Computed values

r²SCAN gives a neutral Ge vacancy defect (VGe) (next to 1 Ge, 1 Rh and 7 Y) in Y₃RhGe₃ (P1̄) (supercell of 28 atoms) a mean outward NN displacement Δr around the defect of 0.015 Å and a largest displacement of a host atom of 0.217 Å.
r²SCAN gives a neutral N vacancy (site 1 of 4) in TaNb7N4 (P3m1) (48-atom cell) a mean outward NN displacement Δr around the defect of 0.017 Å and a largest displacement of a host atom of 0.029 Å.
r²SCAN predicts that a neutral Ga vacancy in InGa2AlAs4 (Amm2) (64-atom cell) has a mean outward NN displacement Δr around the defect of -0.194 Å and a largest displacement of a host atom of 0.426 Å.
r²SCAN gives a neutral Nb-on-Ge antisite (next to 8 Ge, 2 Nb, 1 Si and 3 Ti) in Ti3NbGe5Si3 (P2) (36-atom cell) a mean outward NN displacement Δr around the defect of -0.012 Å and a largest displacement of a host atom of 0.142 Å.
r²SCAN gives a neutral Co vacancy defect (VCo) in LaCoN₃ (C2/m) (supercell of 30 atoms) a mean outward NN displacement Δr around the defect of 0.078 Å and a largest displacement of a host atom of 0.633 Å.
r²SCAN predicts that a neutral In-on-Ga antisite defect (InGa) (site 4 of 4) in In₃Ga₄AlSb₈ (Pm) (supercell of 32 atoms) has a mean outward NN displacement Δr around the defect of 0.116 Å and a largest displacement of a host atom of 0.128 Å.
r²SCAN gives a neutral Pt-on-Mg antisite in MgTiPt6 (P4/mmm) (32-atom cell) a mean outward NN displacement Δr around the defect of 0.003 Å and a largest displacement of a host atom of 0.032 Å.
r²SCAN gives a neutral Mg vacancy defect (VMg) (next to 1 Al, 10 Mg and 1 Sn) in Mg₁₄AlSn (P312) (supercell of 48 atoms) a mean outward NN displacement Δr around the defect of -0.035 Å and a largest displacement of a host atom of 0.116 Å.